Compound	System	Theory	Remark	Result
MoO2(acac)2 adsorbed on Mo(110) precovered with 9.1 CO per nm²	1.75 nm² cell, acac: acetylacetonate	optB88-vdW//rev-vdW-DF2	the same calculation in rev-vdW-DF2 missed its lab check on clean surfaces	binding energy to the surface (negative if bound) -3.94 eV
O-deficient site (V_O) with 2 F added, close to the a-SiO$_2$/a-InGaZnO$_4$ interface	distance from interface 1 into the amorphous SiO$_2$: 0.3 Å	HISS	one site in one model; a nearby site is lower; a lower state of another sort isn't counted; its depth differs with its charge; not checked against measurements	total detachment energy of 2 F to free atoms, Fermi level at midgap of amorphous InGaZnO$_4$ 6.95 eV
ZnO	S-Cu pair (S$_{O}$–Cu$_{Zn}$), charge +1, spin 1, about Cs symmetry, nucleus: Cu with 3 O at 1.88 to 1.90 Å and 1 S at 2.24 Å, part of the defect and with the most spin	HSE06	transition-metal guests' couplings missed their lab check; much of the isotropic part may be the PAW potential's error; the orbital term is left out, and may be large	Fermi contact contribution to the ⁶³Cu hyperfine coupling -248 MHz
ordinary Al–O bond near the interface between the Al$_2$O$_3$ film and the GaN(0001) surface	1.1 Å into the amorphous Al2O3 from interface 2, the N face, (000-1), of GaN against Al2O3, total charge 0, reaction: among the atoms of Al-O + HF, a step that breaks Al-O and O-H and forms Al-O and O-H	r2SCAN+rVV10	one path at one site in one model; not checked against measurements	formation energy of the initial state from the neutral site and gas-phase HF -0.31 eV; ΔE$_{FS}$ vs. neutral site + HF(g) 0.07 eV
Ta(CO)$_3$* dissociation into Ta(CO)$_2$* + CO* on the nitrogen-terminated (10$\bar{1}$1) surface of ε-TaN	-	rev-vdW-DF2	this method missed its lab check	activation barrier relative to the adsorbed reactant 0.35 eV
RuO$_2$(110) surface, no adsorbates or surface termination groups	reaction InMe3 → InMe2* + Me* (dissociative adsorption), slab model with a 1.18 nm² lateral cell	rev-vdW-DF2//r2SCAN+rVV10	not checked against measurements; its electronic state is in doubt; r2SCAN+rVV10's magnetism here may be an artefact	overall reaction energy, from the separated reactants to the product -2.18 eV; reaction energy at the most stable site found, from separated reactants to product -2.73 eV
a shorted capacitor of polar (Pca21) Hf0.5Zr0.5O2 (001) between O-ended IrO2(100) electrodes	8 cation planes thick, ordered alloy, rutile IrO2 strained to fit the film, abrupt single-domain model, polarization counted from cubic fluorite, with 1/2 O removed and 1/2 F added for each outermost cation at its top interface, polarized toward the top interface, at the interface that the polarization points toward	r2SCAN+rVV10	not checked against measurements; an electrode reconstructed; the film became distorted at an interface; the film reconstructed here	N$_{contacts}$/A for Hf(film)–Ir(electrode) 5.0 per nm²; minimum Hf(film)–Ir(electrode) interatomic distance d$_{min}$ 2.66 Å; mean contact distance d(Hf_film–Ir_electrode) 3.11 Å; N$_{contacts}$/A for Zr(film)–Ir(electrode) 7.6 per nm²; minimum Zr(film)–Ir(electrode) interatomic distance d$_{min}$ 2.73 Å; mean contact distance d(Zr_film–Ir_electrode) 3.26 Å
m-ZrO$_2$	Sc substitutional on Zr, overall spin moment 1 μB when the defect charge is 0, 0 μB when it is -1	DD-r2SCAN	the same atoms are lower as another defect	ΔQ in the one-dimensional configuration coordinate diagram (0/-1) 2.52 amu^½ Å; largest single-atom relaxation between charge states 0 and -1 0.17 Å
($\bar{1}$11)-oriented monoclinic HfO$_2$ with a hydroxylated surface holding 2.3 terminal OH, 2.3 bridged OH and 2.3 H$_2$O per square nanometre	N atom (in C6H19HfN3; bonded to 2 C and Hf) of reacted Hf(NMe2)4 (split into C6H19HfN3 (with H from the slab, on Hf and O) and C2H7N (with H from the slab, with no bond to the surface)), adsorption density 0.76 nm⁻²	HSE06 ΔSCF on r2SCAN+rVV10 geometries	its lab check passed, but had no case like this; other products may be lower	N 1s binding energy (referenced to the vacuum level of the adsorbate-free surface, calibrated to one measured line) 402.46 eV
Rh(100) surface step EtC₅H₄(a) + O(a) → cyclo[C(CHCH$_3$)CHCHCHCH](a) + OH(a)	-	rev-vdW-DF2	not checked against measurements	ΔE$_r$ (each adsorbed species calculated separately) -0.47 eV
MgO	Re substitutional on Mg, +2 charge state with 3 unpaired e⁻	r²SCAN	-	Re-O bond length (6 nearest O atoms) 2.05 Å; Re–O bond-stretching stiffness for each of the 6 O atoms closest to Re 10.6 eV/Å²
shorted FeCAP made of (001)-oriented Pca21 HfO$_2$ and Pt(110) electrodes	8 cation planes thick, fcc Pt strained to fit the film, abrupt single-domain model, polarization counted from cubic fluorite, polarized from bottom to top, with one O moved from the film's outermost layer into the electrode at the bottom interface, one per 79 Å², neutral cell	RPBE on r2SCAN+rVV10 geometries	the same calculation in r2SCAN+rVV10 missed its lab check; the electrode is strained by up to 6.2%; an electrode reconstructed; the defect may be spread over several sites; includes a change in the film far from the defect	energy change on moving that oxygen atom into the electrode 2.73 eV